Simulation summary

one-shot HSE06 on r2SCAN+rVV10 orbitals and geometries gives a free-standing (0001) film of 6 cation layers cut from hexagonal (P-3m1) La2O3 (indexed on a 3.9 × 3.9 × 6.1 Å cell, 2×2 cell, bare, doped with 1 Si for La and 1 N for O per 53 Å² cell, dopants in the second cation layer) (remark: the same calculation in r2SCAN+rVV10 missed its lab check) a ΔE$_{seg}$ of Si from the film centre (favourable if < 0) of -0.109 eV per Si. r2SCAN+rVV10 predicts that a free-standing (111) slab of polar orthorhombic (Pca21) ZrO$_2$ with 6 cation layers (polar axis along c, 1×2 supercell (92 Å²) with 2 OH⁻ adsorbed on the positive surface and 2 H⁺ on the negative, 1 Si substituting for Zr in the positive surface's outermost cation layer) (remark: this method missed its lab check; includes a lasting rearrangement of the host) has a ΔE$_{seg}$ of Si from the film centre (favourable if < 0) of -1.649 eV per Si.